rev-vdW-DF2 run on hydroxylated (101) face of α-cristobalite SiO₂ with 4.9 OH nm⁻² present as single silanols, band of the O-H stretch of hydrogen-bonded OH bonded to Si (the lower in wavenumber of 2 such; one mode per cell) at the reacting site before the step Zr-O-H* + HfCl4 → Zr-O-HfCl3* + HCl (earlier: ZrCl4 binds at O-H and loses Cl as HCl, then H2O replaces the grafted group's Cl with OH, releasing HCl (three times)), computational cell 1.6 nm² in area finished: average bond length for the stretching mode = 0.997 Å